DFT results

formula, symmetry, theory, remark, magnetic moment per atom [μB/atom]
orthorhombic Ni2RuSi3, Pmm2, r2SCAN meta-GGA, the magnetic order is undecided, 0.0
rhombohedral Ni6Cd2TlSn2, R-3m, r2SCAN meta-GGA, -, 0.0